Simulation summary

ZnAlCrS4 (space group #74) by r2SCAN → principal EFG component V_zz at the Zn site 0.31 ×10²¹ V/m², EFG asymmetry (Zn) 0.90, magnitude of C_Q(Zn) 0.909 MHz, frequency of the uppermost Zn NQR line 0.244 MHz, principal EFG component V_zz at the Al site -0.171 ×10²¹ V/m², EFG asymmetry (Al) 0.04